Simulation summary

formula, system, theory, remark, segregation energy from its most stable site in bulk Mo (negative if bound) (most stable site) [eV]
bcc-Mo Σ5 (001) twist grain boundary containing Zn, 1.01 solute atoms per nm², r2SCAN, this method missed its lab check, -0.56